DFT-PBEsol predicts that tetragonal BrCs2I (space group P4/mmm) has a mean electronic dielectric constant ε_∞ of 3.353, a zero-frequency electronic refractive index (directional average) of 1.831 and a Δn (n_e − n_o) of -0.006.

DFT-PBEsol gives monoclinic GeMg2N4Si (space group Pc) a mean electronic dielectric constant ε_∞ of 4.667 and a zero-frequency electronic refractive index (directional average) of 2.160.